formula, space group, theory, remark, result, experiment
ZnIn2Te2Se2, C2, r²SCAN and r²SCAN+rVV10, -, electronic permittivity 7.90; ionic permittivity 3.22; refractive index 2.81; birefringence 0.146; reflectance below the gap 0.226; electronic polarisability 35.2 Å³ per formula unit, -
KNa2BO3, Pmmn, r2SCAN, -, electronic permittivity 2.39; ionic permittivity 3.96; refractive index 1.55; birefringence 0.067; reflectance below the gap 0.046; electronic polarisability 7.01 Å³ per formula unit, -
Fe4Cu3ErO12, #204, r²SCAN+U and PBEsol+U, -, electronic permittivity 15.6; ionic permittivity 48.7; refractive index 3.95; birefringence 0.000; reflectance below the gap 0.355; electronic polarisability 39.4 Å³ per formula unit, -
RbKS, Pnma, r²SCAN and r²SCAN+rVV10, -, electronic permittivity 3.25; ionic permittivity 4.32; refractive index 1.80; birefringence 0.012; reflectance below the gap 0.082; electronic polarisability 9.71 Å³ per formula unit, -
bromine chloride, #63, HSE06, -, electronic permittivity 4.90; refractive index 2.21; birefringence 1.360; reflectance below the gap 0.143; electronic polarisability 7.59 Å³ per formula unit, -
Ni2BiBP2O10, #11, HSE06, -, electronic permittivity 3.45; refractive index 1.86; birefringence 0.053; reflectance below the gap 0.090; electronic polarisability 18.5 Å³ per formula unit, -
Au2BaF8, #82, r2SCAN, -, electronic permittivity 2.59; ionic permittivity 3.32; refractive index 1.61; birefringence 0.100; reflectance below the gap 0.055; electronic polarisability 14.9 Å³ per formula unit, -
Cs3N4H12F3, #220, r2SCAN, -, electronic permittivity 2.33; ionic permittivity 4.38; refractive index 1.53; birefringence 0.000; reflectance below the gap 0.044; electronic polarisability 19.9 Å³ per formula unit, -
HZO, #2, HSE06, -, electronic permittivity 4.40; refractive index 2.10; birefringence 0.080; reflectance below the gap 0.126; electronic polarisability 8.88 Å³ per formula unit, -
ZnSrOTe, #186, HSE06, -, electronic permittivity 5.22; refractive index 2.28; birefringence 0.288; reflectance below the gap 0.153; electronic polarisability 13.1 Å³ per formula unit, -
delafossite AgCrO2, R-3m, HSE06, -, electronic permittivity 5.93; refractive index 2.44; birefringence 0.110; reflectance below the gap 0.175; electronic polarisability 7.14 Å³ per formula unit, -
NbO2I, #62, HSE06, -, electronic permittivity 5.77; refractive index 2.40; birefringence 0.240; reflectance below the gap 0.170; electronic polarisability 11.3 Å³ per formula unit, -
ZnMgS2, #156, r2SCAN, -, electronic permittivity 4.55; ionic permittivity 3.01; refractive index 2.13; birefringence 0.018; reflectance below the gap 0.131; electronic polarisability 10.9 Å³ per formula unit, -
In2ZnSe3S, #1, r²SCAN and r²SCAN+rVV10, -, electronic permittivity 6.55; ionic permittivity 3.34; refractive index 2.56; birefringence 0.041; reflectance below the gap 0.192; electronic polarisability 28.2 Å³ per formula unit, -
ZnCdTe2, #160, r²SCAN and r²SCAN+rVV10, -, electronic permittivity 7.74; ionic permittivity 2.88; refractive index 2.78; birefringence 0.014; reflectance below the gap 0.222; electronic polarisability 20.7 Å³ per formula unit, -
ZnGeF4, #2, r²SCAN and r²SCAN+rVV10, -, electronic permittivity 2.78; ionic permittivity 8.37; refractive index 1.67; birefringence 0.063; reflectance below the gap 0.063; electronic polarisability 6.98 Å³ per formula unit, -
fluorite zirconium oxide, -, r2SCAN, -, electronic permittivity 5.32; ionic permittivity 34.5; refractive index 2.31; birefringence 0.000; reflectance below the gap 0.156; electronic polarisability 4.64 Å³ per formula unit, "electronic permittivity 4.8 (cubic), refractive index 2.2199 (cubic, at 404.656 nm, 298 K, yttria-stabilised cubic zirconia); ZrO2 (phase not stated): size of the birefringence 0.07"
Sn5O6, P21/c, r²SCAN and r²SCAN+rVV10, -, electronic permittivity 6.03; ionic permittivity 5.51; refractive index 2.46; birefringence 0.149; reflectance below the gap 0.177; electronic polarisability 28.3 Å³ per formula unit, -
Sc2MnSe2S2, #8, r²SCAN and PBEsol+U, -, electronic permittivity 9.09; ionic permittivity 11.0; refractive index 3.02; birefringence 0.254; reflectance below the gap 0.252; electronic polarisability 26.3 Å³ per formula unit, -
Ca2TaVO6, P21/c, r²SCAN+U and HSE06, -, electronic permittivity 4.44; ionic permittivity 19.1; refractive index 2.11; birefringence 0.023; reflectance below the gap 0.127; electronic polarisability 14.9 Å³ per formula unit, -
AlInBa2O5, #194, r2SCAN, has imaginary modes, electronic permittivity 3.53; refractive index 1.88; birefringence 0.006; reflectance below the gap 0.093; electronic polarisability 16.0 Å³ per formula unit; highest polar longitudinal frequency 1034 cm-1, -
BaMn2O8, #70, HSE06, -, electronic permittivity 4.31; refractive index 2.08; birefringence 0.813; reflectance below the gap 0.122; electronic polarisability 18.5 Å³ per formula unit, -
Sr2As6O11, #1, HSE06, -, electronic permittivity 3.54; refractive index 1.88; birefringence 0.170; reflectance below the gap 0.094; electronic polarisability 32.9 Å³ per formula unit, -
KLuS2, R-3m, HSE06, -, electronic permittivity 4.36; refractive index 2.09; birefringence 0.226; reflectance below the gap 0.124; electronic polarisability 12.5 Å³ per formula unit, -